Crystal; System; Functional; Remark; Lowest principal value of the saddle's elastic dipole less the ground state's orientation average (positive if it expands the crystal) [eV]; Middle principal value of the saddle's elastic dipole less the ground state's orientation average (positive if it expands the crystal) [eV]; Highest principal value of the saddle's elastic dipole less the ground state's orientation average (positive if it expands the crystal) [eV]
θ-Al2O3; migration of the Sn interstitial, path: the lowest for long-range travel along one line, charge 0; HSE; "a rival form or path lies close; not checked against measurements"; -2.0; 5.1; 10.0